First-principles data

PBE gives TaNb₃Bi₄ [#25] (+1% [001] uniaxial strain) a mean atomic volume of 23.4 Å³ per atom.

SevenNet-l3i5 (machine-learned potential) predicts that Lu₂TaNbO₈ [#5] has a bulk modulus B0 of 153 GPa.

PBEsol gives CrMoNi₆ [#187] (P = 2.5 GPa) a computed energy band gap of 0.00 eV.

PBE gives SmPd₂Al₂ [#139] a net magnetic moment μ of 1.20 Bohr magnetons per atom.